DFT results

* orthorhombic MgN₂Si (No. 33): r²SCAN temperature coefficient of the band gap at 300 K -0.59 meV/K, zero-point renormalization of the band gap -508 meV, vibrational correction to the energy gap at 300 K including zero-point motion -589 meV, change in band gap from 0 to 300 K -81 meV, orientationally averaged clamped-ion permittivity 4.10